Simulation summary

formula, symmetry, system, functional, result
BeSnP2, P-4m2, (110) surface, the study of adsorption in HSE06 (starting from r2SCAN+rVV10's structures), HSE06 adsorption energy of CO -0.47 eV
rhombohedral HfTi3CN3, #160, -, r²SCAN, volumetric mass density 7.64 g cm⁻³; formation energy with respect to competing phases 55 meV per atom; atomization energy per atom 7.00 eV atom⁻¹; N(E_F) 0.34 per eV per atom
trigonal Sc6NbTe7I7, #150, -, r2SCAN+D4, formation enthalpy -1.3 eV atom⁻¹
tetragonal Sn2NbO4, #84, -, r²SCAN, mean atomic volume 16 Å3/atom